Computed values

[PBEsol] NbWCSi [Pmm2], Ga substituting for Si, 1 in 8: average DOS within approximately ±0.4 eV of the Fermi level = 0.438 states/eV per atom
[PET-OMat-S (machine-learned potential)] rock-salt PbSe [Fm-3m], (001) surface, 9.2 Å film: surface energy per unit area = 0.21 J/m^2
[PBEsol] ScNbO4 (scandium niobate) [Pmn2_1], (100) surface plane, 8.5 Å thick: ⟨dNN⟩ = 1.891 Å, z_max − z_min of the slab's atomic positions = 8.411 Å, minimum interatomic distance = 1.793 Å
[r2SCAN] MoReS4 [Pmma], sheet, 1 layer: E_vac − EF = 4.64 eV